We ran HSE06 on tetragonal RuNiCuAl2 (space group I4mm, no. 107) (ε_[110] = -1.2%, uniaxial) and found that its density of electronic states g(E) within roughly 0.2 eV on either side of the Fermi level is 0.294 states/eV per atom. We ran r2SCAN on CrCu5 (space group Cmmm) (on the lattice of CrRh5) and found that its density of electronic states g(E) within roughly 0.2 eV on either side of the Fermi level is 0.383 states/eV per atom, its spin polarisation near the Fermi level is -7.95 % and its maximum site-projected spin moment is 3.756 μB.